We ran rev-vdW-DF2 on one Sb_Si substitutional defect at 2.7 Å depth under the h-MoSi<sub>2</sub>(10-11) surface with Si termination and found that its height of Sb relative to the top atomic plane of the clean surface is -2.61 angstrom, its Sb displacement from the ideal lattice site is 0.12 angstrom, its nearest-neighbor Sb–Mo distance is 2.61 angstrom, its nearest-neighbor Sb–Si distance is 2.73 angstrom, its q<sub>Bader</sub>(Sb) is -0.04 e and its largest shift in a host atom's position is 0.42 angstrom.